Calculated properties

ordered Hf0.25Ti0.75S2 (Cmmm, No. 65) was studied in DFT-PBE, where its maximum zone-centre phonon frequency ω_max of the modelled cell equals 390.3 cm-1. Within DFT-PBEsol, ordered Al0.75Ga0.25N (P-43m, No. 215) is found to have a maximum zone-centre phonon frequency ω_max of the modelled cell of 702.6 cm-1 and a ΔE_mix vs. F-43m GaN and F-43m AlN of 0.704 meV per atom. Within DFT-PBE, Ti2N2S (Cmc21, No. 36) is found to have a maximum zone-centre phonon frequency ω_max of the modelled cell of 762.1 cm-1. elemental silicon-I was studied in DFT-PBE, where its maximum zone-centre phonon frequency ω_max of the modelled cell equals 502.5 cm-1. Within SevenNet-0 (machine-learned potential), YSc4Ga2N7 (Cm, No. 8) is found to have a maximum zone-centre phonon frequency ω_max of the modelled cell of 652.2 cm-1. Within DFT (LDA), ordered LiZnAs0.75P0.25 (P-43m, No. 215) is found to have a maximum zone-centre phonon frequency ω_max of the modelled cell of 393.4 cm-1 and a ΔE_mix vs. F-43m LiZnP and F-43m LiZnAs of 3.343 meV per atom. Within PET-OMat-S+D3(BJ) (machine-learned potential), Al2HfMoO8 (Cm) is found to have a maximum zone-centre phonon frequency ω_max of the modelled cell of 963.9 cm-1. Within DFT-PBE, AlB3P4 (P-43m) is found to have a maximum zone-centre phonon frequency ω_max of the modelled cell of 689.0 cm-1 and a ΔE_mix vs. F-43m BP and F-43m AlP of 258.0 meV per atom. CoNiAsP (Pmm2, No. 25) was studied in PET-OMat-S (machine-learned potential), where its maximum zone-centre phonon frequency ω_max of the modelled cell equals 355.4 cm-1. Ru8Ge2BP (I4mm, No. 107) was studied in PET-OMat-S (machine-learned potential), where its maximum zone-centre phonon frequency ω_max of the modelled cell equals 450.4 cm-1. TiSn2O6 (C222, No. 21) was studied in DFT-PBEsol, where its maximum zone-centre phonon frequency ω_max of the modelled cell equals 940.2 cm-1. ordered Hf0.25Ti0.75O2 (I-42m, No. 121) was studied in DFT-PBEsol, where its maximum zone-centre phonon frequency ω_max of the modelled cell equals 788.7 cm-1.